DFT results

At the BEEF-vdW level, TiFe$_{2}$Pb (space group Fm$\bar{3}$m) shows a formation energy per atom of 0.15 eV/atom.
According to PBEsol, Be$_{2}$Al$_{2}$Si$_{2}$P$_{3}$N$_{3}$ (space group P1) has a formation energy per atom of -0.65 eV/atom.
According to PET-MAD-S 1.6 (machine-learned potential), In$_{4}$LaY (space group F$\bar{4}$3m) has a formation energy per atom of -0.56 eV/atom.
According to r2SCAN, Nb$_{3}$WO$_{6}$ (space group R3) has a formation energy per atom of -2.17 eV/atom.
At the LDA level, W2HfSi2C5 (space group P3m1) (remark: doubtful: it includes the strain energy of another functional's geometry) shows a formation energy per atom of 0.27 eV/atom.
At the WC level, Nb$_{6}$WAl (space group Pm$\bar{3}$) (remark: doubtful: it includes the strain energy of another functional's geometry) shows a formation energy per atom of -0.11 eV/atom.
According to LDA, Ba2Ca2P2O (space group I4/mmm) (remark: doubtful: it includes the strain energy of another functional's geometry) has a formation energy per atom of -1.80 eV/atom.
At the PBEsol level, ellisite (Tl3AsS3) (space group R3m) shows a formation energy per atom of -0.30 eV/atom.
At the optB86b-vdW level, Mg$_{2}$ZnS$_{2}$Se (space group Cmc2$_{1}$) shows a formation energy per atom of -1.26 eV/atom.
According to N12, SnGe$_{4}$Se$_{4}$Te (space group R3m) (remark: doubtful: it includes the strain energy of another functional's geometry) has a formation energy per atom of -0.19 eV/atom.
At the LDA level, Ga$_{5}$N$_{3}$P$_{2}$ (space group R3m) (remark: doubtful: it includes the strain energy of another functional's geometry) shows a formation energy per atom of -0.40 eV/atom.
According to r2SCAN, Rb$_{4}$Au$_{4}$Se$_{2}$TeS (space group Imm2) has a formation energy per atom of -0.84 eV/atom.
According to HSE06, MgCd2ZnTe4 (space group P-42m) (remark: doubtful: it includes the strain energy of another functional's geometry) has a formation energy per atom of -0.70 eV/atom.
According to r2SCAN, Ba2PdPtH8 (space group C2/m) has a formation energy per atom of -0.57 eV/atom.
At the PBEsol level, Sc$_{2}$Ru$_{3}$Al (space group Cmmm) shows a formation energy per atom of -0.53 eV/atom.
According to HSE06, SrCaAu$_{2}$P$_{2}$ (space group Imm2) has a formation energy per atom of -0.95 eV/atom.